Calculated properties

According to HSE06@PBE, α-LiH2N (I-4) (-4.5% biaxial strain in the (110) plane) has a calculated VBM–CBM gap of 5.02 eV.

At the GW (G0W0 from PBE) level, tetragonal MgZnO2 (P4/mmm) (+1% uniaxial strain along [100]) shows a calculated VBM–CBM gap of 3.56 eV. As measured, Mg0.5Zn0.5O (alloy) has a band gap of 4.5 eV (film).

At the DFT-LDA level, orthorhombic HfNb2TiO8 (Cmm2) (-1.5% uniaxial strain along [001]) shows a calculated VBM–CBM gap of 0.00 eV.

At the r2SCAN meta-GGA level, triclinic Ga8SnGeO16 (P-1) (-3% biaxial strain in the (010) plane, other dimensions held) shows a calculated VBM–CBM gap of 3.38 eV.

At the PBE+D3(BJ) level, rhombohedral In7P6As (R3m) (+1.6% biaxial strain in the (0001) plane, other dimensions held) shows a calculated VBM–CBM gap of 0.21 eV.

At the DFT (PBEsol) level, monoclinic Cu4ClI3 (Cm) (at 0.5 GPa) shows a calculated VBM–CBM gap of 0.73 eV.

According to DFT (PBEsol), tetragonal WMo4 (I4/mmm) has a calculated VBM–CBM gap of 0.00 eV.

At the rev-vdW-DF2 level, tetragonal AuAlTeSe (P4/nmm) (-0.5% biaxial strain in the (001) plane) shows a calculated VBM–CBM gap of 0.00 eV.

According to PBE+D3(BJ), monoclinic NaSH (P21/m) has a calculated VBM–CBM gap of 3.35 eV.

At the GW (G0W0 from PBE) level, RbYTiO4 (I4mm) shows a calculated VBM–CBM gap of 4.50 eV.

At the TASK level, rhombohedral MgCdS2 (R-3m) (-0.75% biaxial strain in the (0001) plane) shows a calculated VBM–CBM gap of 2.82 eV.

According to HSE06@PBE, hexagonal YAlO3 (-2.4% uniaxial strain along [1-100]) has a calculated VBM–CBM gap of 5.47 eV.